Simulation summary

- ordered Mg₀.₅Zn₀.₅As (Pca2₁, orthorhombic): DFT (r2SCAN) formation energy -0.4 eV/atom
- Ag2Si2O5 (Pbcm): DFT (r2SCAN) formation energy -2.0 eV/atom
- Tl2Ca4Te5 (P-3m1): DFT (r2SCAN) formation energy -1.5 eV/atom
- potassium lanthanum germanide K₂La₃Ge₃ (P6₃/mcm, hexagonal): r2SCAN+rVV10 formation energy -0.5 eV/atom
- Rb2PaTaO6 (Imma): DFT (r2SCAN) formation energy -3.1 eV/atom
- rubidium molybdenum mercury antimonide RbMo₂HgSb₅ (I4/mcm, tetragonal): DFT (r2SCAN) formation energy 0.0 eV/atom
- Mg₅Zn₅Te₆Se₄ (P4̄m2, tetragonal): hybrid DFT (HSE06) formation energy -1.0 eV/atom
- Th₅Be₄Ga₂Ge₂Si₃ (Cmcm, orthorhombic): DFT (r2SCAN) formation energy -0.6 eV/atom